Computed values

When the tantalum tungsten molybdenum arsenide TaW$_4$MoAs$_6$ [P3m1] is calculated with SevenNet-0 (machine-learned potential), the volume per atom is 18.1 A^3/atom.